O vacancy near the interface of orthorhombic Hf$_{0.5}$Zr$_{0.5}$O$_{2}$(100) on amorphous Al$_{2}$O$_{3}$, at a depth of 0.0 Å in amorphous Al$_{2}$O$_{3}$ from interface 1, with 2 Al, 1 Hf and 1 Zr nearest neighbors by HISS (remark: one site in one model; a lower structure may be missing; the same calculation in HSE06 missed its lab check) -> effective electron correlation energy, U_eff, of the defect in charge state +1 0.36 eV
pristine ($\bar{1}$11) facet of m-ZrO$_{2}$, surface O atom (bonded to 2 Zr, and to Si of the adsorbate; 0.1 Å above the adsorbate-free surface's top heavy atom) beside reacted SiH4 (split into SiH3 (on O) and H (on Zr)), surface coverage 0.75 nm⁻² by r²SCAN ΔSCF on r²SCAN+rVV10 geometries (remark: its lab check passed, but had no case like this; other products may be lower) -> O 1s core-level binding energy (CLBE, from the surface's pre-adsorption vacuum level, aligned to one measured peak) 535.67 eV, O 1s binding energy shift relative to the substrate peak 0.52 eV, initial-state O 1s chemical shift referenced to the substrate signal -0.21 eV, final-state term of ΔE$_{B}$(O 1s) relative to the substrate peak 0.73 eV